Simulation summary

As$_{3}$Mg$_{2}$Sr$_{2}$ (#12)
functional: HSE06 + spin-orbit coupling
n$_{i}$(600 K): 5.4e+15 per cm³
n$_{i}$(900 K): 2.6e+17 per cm³

As$_{4}$Se$_{8}$Si (#216)
functional: r2SCAN + spin-orbit coupling
remark: The undoped crystal's own electrons and holes change the coefficient by 10 μV/K or more up to 10¹⁸ per cm³ at 600 K and up to 10¹⁹ at 900 K, and the second set's often at heavier doping and lower temperature too. Those values, of which some even have their sign reversed, hang on the gap, and on giving electrons and holes the same relaxation time. r2SCAN usually makes a gap too narrow. HSE06 gives these bands a gap of 0.98 eV
n$_{i}$(600 K): 1.2e+17 per cm³
n$_{i}$(900 K): 2.1e+18 per cm³

bismuthinite (Bi2S3) (Pnma)
functional: HSE06 + spin-orbit coupling
n$_{i}$(900 K): 2.5e+16 per cm³

epsilon-In$_{2}$S$_{3}$
functional: HSE06 + spin-orbit coupling
n$_{i}$(900 K): 8.7e+15 per cm³

ordered In$_{0.125}$Ga$_{0.875}$As (#216)
functional: r2SCAN + spin-orbit coupling
remark: The undoped crystal's own electrons and holes change the coefficient by 10 μV/K or more up to 10¹⁸ per cm³ at 900 K, and the second set's often at heavier doping and lower temperature too. Those values hang on the gap, and on giving electrons and holes the same relaxation time. r2SCAN usually makes a gap too narrow. HSE06 gives these bands a gap of 1.00 eV
n$_{i}$(600 K): 2.3e+16 per cm³
n$_{i}$(900 K): 3.2e+17 per cm³

CaSnSr (#62)
functional: HSE06 + spin-orbit coupling
n$_{i}$(300 K): 4.2e+13 per cm³
n$_{i}$(600 K): 7.2e+16 per cm³
n$_{i}$(900 K): 1.4e+18 per cm³

pyrite-type P$_{2}$Pt (#205)
functional: HSE06 + spin-orbit coupling
n$_{i}$(900 K): 6e+15 per cm³

BaAuSe3 (P21/m)
functional: HSE06 + spin-orbit coupling
n$_{i}$(300 K): 2.7e+21 per cm³
n$_{i}$(600 K): 2.7e+21 per cm³
n$_{i}$(900 K): 2.7e+21 per cm³

CuPtRhS$_{4}$ (#74)
functional: r2SCAN + spin-orbit coupling
remark: The undoped crystal's own electrons and holes change the coefficient by 10 μV/K or more up to 10¹⁹ per cm³ at 600 K and up to 10²⁰ at 900 K, and the second set's often at heavier doping and lower temperature too. Those values, of which some even have their sign reversed, hang on the gap, and on giving electrons and holes the same relaxation time. r2SCAN usually makes a gap too narrow. HSE06 gives these bands a gap of 1.32 eV
n$_{i}$(600 K): 6.8e+17 per cm³
n$_{i}$(900 K): 1.1e+19 per cm³

CaN$_{2}$Zn$_{2}$ (#164)
functional: r2SCAN + spin-orbit coupling
n$_{i}$(600 K): 4.5e+14 per cm³
n$_{i}$(900 K): 3.5e+16 per cm³

Ba$_{3}$S$_{8}$Ta$_{2}$ (#10)
functional: r2SCAN + spin-orbit coupling
remark: The undoped crystal's own electrons and holes change the coefficient by 10 μV/K or more up to 10¹⁸ per cm³ at 900 K, and the second set's often at heavier doping and lower temperature too. Those values hang on the gap, and on giving electrons and holes the same relaxation time. r2SCAN usually makes a gap too narrow. HSE06 gives these bands a gap of 1.36 eV
n$_{i}$(600 K): 7.6e+15 per cm³
n$_{i}$(900 K): 3.5e+17 per cm³

Y2S3 (Pnma)
functional: HSE06 + spin-orbit coupling
n$_{i}$(900 K): 7.8e+15 per cm³

AgAsBa (#194)
functional: r2SCAN + spin-orbit coupling
remark: The undoped crystal's own electrons and holes change the coefficient by 10 μV/K or more up to 10¹⁸ per cm³ at 600 K and up to 10¹⁹ at 900 K, and the second set's often at heavier doping and lower temperature too. Those values hang on the gap, and on giving electrons and holes the same relaxation time. r2SCAN usually makes a gap too narrow. HSE06 gives these bands a gap of 0.65 eV
n$_{i}$(300 K): 1.5e+15 per cm³
n$_{i}$(600 K): 4.3e+17 per cm³
n$_{i}$(900 K): 4.4e+18 per cm³

La2SnS5 (Pbam)
functional: HSE06 + spin-orbit coupling
n$_{i}$(300 K): 9.2e+13 per cm³
n$_{i}$(600 K): 9.6e+16 per cm³
n$_{i}$(900 K): 1.4e+18 per cm³

ordered W$_{0.5}$Mo$_{0.5}$Te$_{2}$ (#35)
functional: HSE06 + spin-orbit coupling
n$_{i}$(600 K): 3e+15 per cm³
n$_{i}$(900 K): 2.3e+17 per cm³

CaCu$_{4}$P$_{2}$ (#136)
functional: r2SCAN + spin-orbit coupling
remark: The undoped crystal's own electrons and holes change the coefficient by 10 μV/K or more up to 10²¹ per cm³ at 300 K, up to 10²¹ at 600 K and up to 10²¹ at 900 K, and the second set's often at heavier doping and lower temperature too. Those values, of which some even have their sign reversed, hang on the overlap, and on giving electrons and holes the same relaxation time. r2SCAN can close a real gap
n$_{i}$(300 K): 1.5e+21 per cm³
n$_{i}$(600 K): 1.6e+21 per cm³
n$_{i}$(900 K): 1.6e+21 per cm³

Cu$_{2}$InO$_{4}$Y (#164)
functional: r2SCAN + spin-orbit coupling
remark: The undoped crystal's own electrons and holes change the coefficient by 10 μV/K or more up to 10¹⁸ per cm³ at 600 K and up to 10¹⁹ at 900 K, and the second set's often at heavier doping and lower temperature too. Those values, of which some even have their sign reversed, hang on the gap, and on giving electrons and holes the same relaxation time. r2SCAN usually makes a gap too narrow. HSE06 gives these bands a gap of 1.89 eV
n$_{i}$(600 K): 5e+16 per cm³
n$_{i}$(900 K): 1.5e+18 per cm³

Cu$_{2}$Se$_{4}$W (#121)
functional: HSE06 + spin-orbit coupling
n$_{i}$(900 K): 2.9e+15 per cm³

CaFSbZn (#129)
functional: r2SCAN + spin-orbit coupling
remark: The undoped crystal's own electrons and holes change the coefficient by 10 μV/K or more up to 10¹⁹ per cm³ at 600 K and up to 10¹⁹ at 900 K, and the second set's often at heavier doping and lower temperature too. Those values, of which some even have their sign reversed, hang on the gap, and on giving electrons and holes the same relaxation time. r2SCAN usually makes a gap too narrow. HSE06 gives these bands a gap of 0.76 eV
n$_{i}$(300 K): 9.4e+15 per cm³
n$_{i}$(600 K): 1.1e+18 per cm³
n$_{i}$(900 K): 7e+18 per cm³

AsS$_{3}$Sb (#62)
functional: r2SCAN + spin-orbit coupling
n$_{i}$(900 K): 2.5e+16 per cm³

ordered Sn$_{0.75}$Ge$_{0.25}$O$_{2}$ (#71)
functional: r2SCAN + spin-orbit coupling
n$_{i}$(900 K): 6.8e+14 per cm³

BaP$_{8}$ (#2)
functional: r2SCAN + spin-orbit coupling
remark: The undoped crystal's own electrons and holes change the coefficient by 10 μV/K or more up to 10¹⁸ per cm³ at 900 K, and the second set's often at heavier doping and lower temperature too. Those values hang on the gap, and on giving electrons and holes the same relaxation time. r2SCAN usually makes a gap too narrow. HSE06 gives these bands a gap of 1.44 eV
n$_{i}$(600 K): 7.1e+15 per cm³
n$_{i}$(900 K): 4e+17 per cm³

O$_{6}$Sb$_{2}$W (#2)
functional: r2SCAN + spin-orbit coupling
n$_{i}$(900 K): 3.7e+15 per cm³

Ag$_{2}$Ge$_{3}$Li$_{3}$ (#224)
functional: r2SCAN + spin-orbit coupling
remark: The undoped crystal's own electrons and holes change the coefficient by 10 μV/K or more up to 10²¹ per cm³ at 300 K, up to 10²¹ at 600 K and up to 10²¹ at 900 K, and the second set's often at heavier doping and lower temperature too. Those values, of which some even have their sign reversed, hang on the overlap, and on giving electrons and holes the same relaxation time. r2SCAN can close a real gap. HSE06 gives these bands no gap
n$_{i}$(300 K): 8.3e+20 per cm³
n$_{i}$(600 K): 9.3e+20 per cm³
n$_{i}$(900 K): 1.1e+21 per cm³

BaPb (#63)
functional: r2SCAN + spin-orbit coupling
remark: The undoped crystal's own electrons and holes change the coefficient by 10 μV/K or more up to 10²¹ per cm³ at 300 K, up to 10²¹ at 600 K and up to 10²¹ at 900 K, and the second set's often at heavier doping and lower temperature too. Those values, of which some even have their sign reversed, hang on the overlap, and on giving electrons and holes the same relaxation time. r2SCAN can close a real gap. HSE06 gives these bands no gap
n$_{i}$(300 K): 4.6e+20 per cm³
n$_{i}$(600 K): 5.2e+20 per cm³
n$_{i}$(900 K): 6.2e+20 per cm³

Pb6S5 (C2/m)
functional: r2SCAN + spin-orbit coupling
remark: The undoped crystal's own electrons and holes change the coefficient by 10 μV/K or more up to 10²⁰ per cm³ at 300 K, up to 10²⁰ at 600 K and up to 10²¹ at 900 K, and the second set's often at heavier doping and lower temperature too. Those values, of which some even have their sign reversed, hang on the overlap, and on giving electrons and holes the same relaxation time. r2SCAN can close a real gap. HSE06 gives these bands no gap
n$_{i}$(300 K): 1.6e+20 per cm³
n$_{i}$(600 K): 2.4e+20 per cm³
n$_{i}$(900 K): 3.6e+20 per cm³

Cu$_{2}$SSe$_{3}$SiZn (#8)
functional: r2SCAN + spin-orbit coupling
remark: The undoped crystal's own electrons and holes change the coefficient by 10 μV/K or more up to 10¹⁸ per cm³ at 900 K, and the second set's often at heavier doping and lower temperature too. Those values hang on the gap, and on giving electrons and holes the same relaxation time. r2SCAN usually makes a gap too narrow. HSE06 gives these bands a gap of 1.75 eV
n$_{i}$(600 K): 1.7e+15 per cm³
n$_{i}$(900 K): 1e+17 per cm³

B$_{4}$Ir$_{4}$Y (#86)
functional: HSE06 + spin-orbit coupling
n$_{i}$(300 K): 3.4e+21 per cm³
n$_{i}$(600 K): 3.4e+21 per cm³
n$_{i}$(900 K): 3.4e+21 per cm³

AlBiCu$_{2}$Se$_{4}$ (#121)
functional: r2SCAN + spin-orbit coupling
remark: The undoped crystal's own electrons and holes change the coefficient by 10 μV/K or more up to 10¹⁹ per cm³ at 300 K, up to 10²⁰ at 600 K and up to 10²⁰ at 900 K, and the second set's often at heavier doping and lower temperature too. Those values hang on the gap, and on giving electrons and holes the same relaxation time. r2SCAN usually makes a gap too narrow. HSE06 gives these bands a gap of 0.38 eV
n$_{i}$(300 K): 3.7e+18 per cm³
n$_{i}$(600 K): 3.5e+19 per cm³
n$_{i}$(900 K): 9.7e+19 per cm³

AlGaSeTe$_{3}$Zn (#1)
functional: r2SCAN + spin-orbit coupling
n$_{i}$(900 K): 5e+15 per cm³

FP$_{5}$Sr$_{8}$ (#82)
functional: r2SCAN + spin-orbit coupling
n$_{i}$(900 K): 1.9e+16 per cm³

Si2BP (I-42d)
functional: r2SCAN + spin-orbit coupling
remark: The undoped crystal's own electrons and holes change the coefficient by 10 μV/K or more up to 10¹⁸ per cm³ at 600 K and up to 10¹⁹ at 900 K, and the second set's often at heavier doping and lower temperature too. Those values hang on the gap, and on giving electrons and holes the same relaxation time. r2SCAN usually makes a gap too narrow. HSE06 gives these bands a gap of 0.93 eV
n$_{i}$(300 K): 4.1e+14 per cm³
n$_{i}$(600 K): 2.9e+17 per cm³
n$_{i}$(900 K): 3.5e+18 per cm³